Ba24Te15SO72 [P3m1] / r²SCAN / average volume per atom: 15.2 Å3/atom
Sc4C3 [I-43d] / GGA-PBEsol / average volume per atom: 13.0 Å3/atom